Task: estimate the HSE result for an O dangling bond (backed by one Si) with added H near the interface of SiO2 on Si(001) under 1.5% biaxial compression (a-SiO₂ side of interface 1, d = 5.4 Å) (remark: one site in one model; a nearby site is lower; a lower state of another sort isn't counted; a lower structure may be missing; this method missed its lab check).
Answer: binding energy of H relative to an interstitial H 5.6 Å into the amorphous SiO₂, E_F at the valence-band maximum of Si (positive = bound) 3.58 eV, H passivation (binding) energy vs. interstitial H at 5.6 Å depth in amorphous SiO₂, E_F − E_V = E_g/2 in Si, positive if bound 3.58 eV and H passivation (binding) energy vs. interstitial H at 5.6 Å depth in amorphous SiO₂, E_C − E_F = 0 in Si, positive if bound 3.58 eV